DFT results

Task: estimate the PBE+D3(BJ) result for a 2D sheet of VHfS4 (No. 12) (number of layers: 1).
Answer: net magnetization 0.2 μB per atom

Q: What does DFT (r2SCAN) give for a neutral Cu interstitial in ScGaO3 (Cm) (30-atom cell)?
A: The total spin moment per cell is 1 μB and the maximum atom-resolved spin moment is 0.236 μB.